{"formula": "tetragonal SnTe₂ (tin ditelluride)", "sg": "P4₂/nmc, No. 137", "xc": "HSE06+D3(BJ)", "calculated E_g [eV]": 0.37}
{"formula": "monoclinic Nb₃Ni₅Sb₅(100) surface", "sg": "C2, No. 5", "case": "9.2 Å film", "xc": "DFT-r2SCAN", "mean nearest-neighbour distance [Å]": 2.453, "vertical distance between the film's topmost and bottommost nuclei [Å]": 8.316, "minimum atomic pair distance r_min [Å]": 2.410}
{"formula": "rhombohedral Eu₂PI(112̄0) surface", "sg": "R3̄m, No. 166", "case": "6.4 Å film", "xc": "SevenNet-l3i5 (machine-learned potential)", "surface energy σ [J/m2]": 0.64}
{"formula": "rhombohedral ScInN₂", "sg": "R3m, No. 160", "case": "oxygen substitutional on nitrogen (site 2 of 8), 1 in 24", "xc": "DFT-PBEsol", "calculated maximum bandgap in the neighbourhood of the Fermi energy [eV]": 0.761, "calculated occupied-unoccupied gap [eV]": 0.000}
{"formula": "tetragonal ZrGeO₄ (zirconium orthogermanate)", "sg": "I4₁/a, No. 88", "case": "lithium substitutional on germanium, 1 in 10", "xc": "rVV10", "net spin magnetic moment per cell [μ_B]": 3, "highest spin moment of any atom [μ_B]": 0.402}
{"formula": "orthorhombic CsRbLi₂Br₄", "sg": "Imm2, No. 44", "xc": "PBEsol+D3", "effective mass of electrons [m_e]": 0.36}
{"formula": "orthorhombic CsAu₂P", "sg": "Cmcm, No. 63", "xc": "DFT-PBEsol", "harmonic average of the effective mass of holes over crystal directions [m_e]": 0.567}
{"formula": "orthorhombic CdSiN₂(010) surface", "sg": "Pna2₁, No. 33", "case": "6.7 Å film", "xc": "DFT-HSE06", "mean nearest-neighbour distance [Å]": 1.809, "vertical distance between the film's topmost and bottommost nuclei [Å]": 5.709, "minimum atomic pair distance r_min [Å]": 1.650}